compound & symmetry & case & functional & remark & result \\
\hline
zinc monoselenide & No. 216 & intrinsic stacking fault (ISF) on (111), p = 10×10²⁰ cm⁻³ & r2SCAN meta-GGA & not checked against measurements & fault energy per unit area 19.6 mJ/m² \\
Ag–Cd pair (neutral atoms, isolated) & - & most stable electronic state found, E = 0 for the dissociated atoms & scalar-relativistic PBE0 & not checked against measurements & V(r = 0.8 Å) 622.8 eV; V(r = 0.9 Å) 390.6 eV; V(r = 1 Å) 253.1 eV; V(r = 1.1 Å) 165.6 eV; V(r = 1.2 Å) 110.2 eV; V(r = 1.3 Å) 72.99 eV \\
pseudomorphic Nb on bare TaC(100) & - & - & DFT (PBEsol) & the same calculation in r2SCAN+rVV10 missed its lab check on wetting; a stack has a lower form in a 2×2 cell; a layer relaxed to another structure in this method & layer 2 addition energy per atom, relative to the equilibrium bulk metal 0.20 eV; layer 3 addition energy per atom, relative to the equilibrium bulk metal -0.31 eV \\
zinc-blende Si$_{0.5}$Ge$_{0.5}$ & - & vacancy–carbon defect pair (Va$_{Si}$–C$_{Si}$), an ordered alloy, charge +1, spin 1/2, about Cs symmetry, nucleus: Ge with 1 C at 2.08 Å and 3 Si at 2.44 Å, 3.41 Å from the atom with the most spin & HSE06 hybrid DFT & sensitive to the k-mesh; the isotropic part lacks core polarization & ⁷³Ge A-tensor principal component with the smallest absolute value -7.35 MHz; germanium-73 hyperfine tensor eigenvalue with the middle absolute value -7.91 MHz; principal ⁷³Ge HFCC of greatest magnitude -11.9 MHz \\
the aqueous cleavage of the Si-C bond of Si(OH)3-CH=CH2 (a cluster model of a low-k film, as made or after a plasma) by HF & - & 3 further explicit waters, etchant at 1 mol/L, associative path & ωB97M-V/C-PCM//B3LYP-D4 & this method missed its lab check & free energy of the pre-reaction complex with respect to the isolated reactants at 25 °C 18.1 kJ mol⁻¹; ΔG‡(TS1) vs. separated reactants (Si–F formation + H transfer, 25 °C) 69.8 kJ mol⁻¹; Gibbs free energy change for forming the intermediate adduct from the separated reactants at 25 °C 66.3 kJ mol⁻¹; relative free energy of TS2 at 25 °C (Si-C cleavage and H transfer, separated reactants taken as zero) 143.1 kJ mol⁻¹; G(product complex) − G(separated reactants) at 25 °C -94.1 kJ mol⁻¹ \\
amorphous InGaZnO4 of low density (4.75 g/cm³) & - & Ga atom (neighbours O at 1.83, 1.84 and 1.85 Å; H at 1.59 Å; nearest metal Zn at 2.96 Å; 1.59 Å from the defect) at an O vacancy holding one H (charge -1; as H on metal; the missing O was bonded to 1 In, 2 Ga and 1 Zn; nearest metals Ga at 1.9 Å, Ga at 2.2 Å, In at 2.3 Å, Ga at 2.9 Å and Zn at 3.0 Å) & r2SCAN meta-GGA & not checked against measurements; a learned potential made the glass; metals trap two of the electrons, and in HSE06 such forms are almost never as stable as charge +1; without the cell's charged background, about 0.2 eV higher per unit of positive charge; with the core hole its sign may differ & initial-state Ga 1s binding energy relative to the average for gallium in the defect-free film -0.17 eV; defect-induced initial-state shift in the Ga 1s binding energy of the same atom -0.23 eV \\
NaAu2 & Fd-3m & r2SCAN structure & r2SCAN with spin–orbit coupling & - & product of bulk resistivity and electron mean free path, ρ₀λ, for constant mean free path 15.9 ×10⁻¹⁶ Ω m² \\
reaction Ru(C2H5)Cp(CO)2* → RuCp(CO)2* + C2H5* on Ru(0001) precovered with 1.3 (Cp) per nm² & - & surface cell area 1.59 nm² & rev-vdW-DF2 & this method missed its lab check on clean surfaces' barriers & forward barrier E$_{a}$,fwd, referenced to the adsorbed reactant 0.43 eV; transition-state energy referenced to the vapour-phase reactant -2.31 eV; TS energy shift, covered minus clean surface, gas-referenced 0.06 eV \\
gas-phase dissociative electron attachment e⁻ + PGMEA → CH3OCH2CH(O)CH3⁻ + CH3CO & - & parent molecule: 1-methoxy-2-propyl acetate & B2GP-PLYP-D3(BJ)//ωB97X-D3(BJ) & not checked against measurements & 0 K thermochemical limit for the reaction 2.25 eV \\
gas-phase dissociative ionization e⁻ + IrCp(CO)(py) → Ir(CO)(py)⁺ + Cp + 2 e⁻ & - & py: pyridine & PBE0-D3(BJ)//ωB97X-D3(BJ) & not checked against measurements & 0 K thermochemical limit for the reaction 10.13 eV \\
α-cristobalite SiO2(101) with 4.9 single silanols per nm² & - & band of the twist of SiH2 bonded to two O (one mode per cell) at the reacting site after the step O-SiH3* + H2O → O-SiH2(OH)* + H2 (earlier: SiH3(NiPr2) binds at O-H and loses NiPr2 as HNiPr2), 1.6 nm² cell & DFT (PBEsol) & not checked against measurements; the product may have lower forms; rough, from few k-points & IR intensity per cell summed over both in-plane directions 27 km/mol \\
nickel & No. 225 & helium diffusing interstitially, ferromagnetic, under 1 bar of He, as if the solution stayed dilute and no compound formed & RPBE + harmonic transition-state theory & not checked against measurements; rough, as the barrier is comparable to kT & log10 P (permeability in atoms/m/s, T = 100 °C) -47.9; log10 P (permeability in atoms/m/s, T = 400 °C) -19.0; log10 P (permeability in atoms/m/s, T = 800 °C) -5.5 \\